compound	space group	case	functional	remark	result
CuY<sub>2</sub>La (1 1 0)	No. 123	4.9 Å thin film	vdW-DF-C09	-	density of states within about 0.2 eV of the Fermi energy 1.110 states/eV per atom
MoNiO<sub>4</sub>	No. 63	-	DFT (PBEsol)	-	transverse sound velocity v<sub>t</sub> of the polycrystalline aggregate 3.008 km/s; elastic Debye temperature θ<sub>D</sub> 431.3 K
Ag<sub>3</sub>Pd (0001)	No. 194	11.6 Å thin film	DFT (PBEsol)	-	E<sub>vac</sub> − E<sub>F</sub> 4.78 eV
TaCu2	P6/mmm	(11-20) surface, 8.4 Å film	r²SCAN+SOC	-	E<sub>vac</sub> − E<sub>F</sub> 4.96 eV
Ag<sub>2</sub>SrTe<sub>2</sub>	No. 139	neutral antisite Ag on the Sr sublattice, calculated in a cell of 25 atoms	DFT (PBEsol)	-	calculated ε(lowest unoccupied) − ε(highest occupied) 0.000 eV
BiAu<sub>2</sub>Mg (1 1 0)	No. 123	4.8 Å thin film	BEEF-vdW	-	E<sub>vac</sub> − E<sub>F</sub> 4.04 eV
TaSiTe	P4/nmm	-	DFT-LDA	doubtful: it includes the strain energy of another functional's geometry	ΔH<sub>f</sub> -0.43 eV/atom
Ni<sub>6</sub>PdCo<sub>3</sub>	No. 11	-	r2SCAN meta-GGA	-	ΔH<sub>f</sub> 0.01 eV/atom
Ni<sub>2</sub>PtW	No. 119	-	DFT (PBEsol)	-	single-crystal elastic constant C13 230.2 GPa; single-crystal elastic constant C33 439.5 GPa; single-crystal elastic constant C44 150.9 GPa; Poisson's ratio ν<sub>H</sub> in the Hill approximation 0.328; v<sub>L</sub> (polycrystal) 5.234 km/s; transverse sound velocity v<sub>t</sub> of the polycrystalline aggregate 2.647 km/s
ordered Cd<sub>0.6</sub>Zn<sub>0.4</sub>Te	No. 8	substitutional Pb on the Cd site (site 3 of 3), on 1 of 9 sublattice sites	DFT (PBEsol)	-	unit cell dimension a 7.739 Å; length of lattice vector b 4.469 Å; c lattice constant 18.84 Å; ⟨d⟩ from the doped site to its 4 NNs 3.042 Å; relative variation of the volume per atom 1.998 %
famatinite-type In<sub>0.25</sub>Ga<sub>0.75</sub>N (1 0 0)	-	11.6 Å thin film	HSE06 hybrid DFT	-	E<sub>surf</sub> 2.28 J/m²
A15 AuNb<sub>3</sub>	-	substitutional Y on the Nb site, on 1 of 24 sublattice sites	r²SCAN+SOC	-	density of states within about 0.4 eV of the Fermi energy 1.060 states/eV per atom
IrCs<sub>2</sub>Cl<sub>4</sub>Br<sub>2</sub> (1 0 0)	No. 139	7.4 Å thin film	HSE06 hybrid DFT	doubtful: the cells may be in different spin or electronic states, so their differences needn't come from the stated change	calculated bandgap energy 1.28 eV
GeC	No. 194	neutral He interstitial defect, calculated in a cell of 36 atoms	evGW0@PBEsol	-	calculated width of the largest electronic gap close to E<sub>F</sub> 0.293 eV; calculated ε(lowest unoccupied) − ε(highest occupied) 0.293 eV
Ag2GeSbS4	Pmn21	As substituting for S (site 2 of 3), 1 in 16	SOGGA	doubtful: the cells may differ in a second way, such as a distortion that only some of them made, so their differences needn't come from the stated change	density of states within about 0.4 eV of the Fermi energy 0.157 states/eV per atom
In4TeS	C2/m	-	r2SCAN meta-GGA	-	cell volume per atom 28.0 Å^3/atom
ZnCuIr<sub>2</sub> (1 1 0)	No. 99	5.7 Å thin film	DFT-LDA	-	density of states within about 0.2 eV of the Fermi energy 0.930 states/eV per atom
FeV<sub>3</sub>Hf<sub>2</sub>	No. 194	-	PBEsol+DMFT	-	long-time d-shell moment in the paramagnet (maximum over sites) 0.198 μB; max. d-shell μ<sub>inst</sub> 1.910 μB; quasiparticle mass enhancement 1.240
Zn<sub>6</sub>AuPt<sub>2</sub>	No. 12	-	r2SCAN meta-GGA	-	ΔH<sub>f</sub> -0.37 eV/atom
Ba2Rh5Ge4	Fmmm	neutral Rh vacancy (site 1 of 3), 33-atom cell	r2SCAN meta-GGA	-	average outward displacement of the defect's nearest neighbors -0.077 Å; maximum atomic displacement in the host lattice 0.333 Å
AgAuSb (1 1 0)	No. 216	9.1 Å thin film	HSEsol	-	E<sub>vac</sub> − E<sub>F</sub> 4.87 eV
TiTa2Ge3Si3	C2	(001) surface, 6.7 Å film	DFT (PBEsol)	-	calculated bandgap energy 0.00 eV
Ag<sub>2</sub>Au<sub>2</sub>Mg<sub>3</sub>	No. 166	-	EAM (force field)	-	cell volume per atom 19.0 Å^3/atom
PtSrSb	No. 187	neutral H interstitial defect, calculated in a cell of 24 atoms	optPBE-vdW	-	density of states within about 0.4 eV of the Fermi energy 0.509 states/eV per atom